compound, space group, method, remark, net magnetization [μB per atom]
KV3O7, #59, r2SCAN meta-GGA, the magnetic order is undecided, 0.00
MgTi(PO4)2, #26, r2SCAN+U, -, 0.00